Calculations on CdLaYAl (No. 216) (using the MgLaYAl cell parameters) with r2SCAN-L yield a near-Fermi-level density of states (DOS, window half-width ≈ 0.2 eV) of 0.756 states/eV per atom and an avg. Fermi velocity v_F of 3.119 10⁵ m/s. With HISS+SOC, we obtain for MgZr₃ (No. 187) a near-Fermi-level density of states (DOS, window half-width ≈ 0.2 eV) of 0.623 states/eV per atom and an avg. Fermi velocity v_F of 3.664 10⁵ m/s.